First-principles data

| formula | symmetry | system | functional | result |
|---|---|---|---|---|
| MgRhIn2 | Cmcm | (001) surface, 16.8 Å film | LDA | work function φ 3.98 eV |
| C8 Mo1 Nb1 Zr6 | C2/m | - | PBEsol | average DOS within approximately ±0.4 eV of the Fermi level 0.261 states/eV per atom |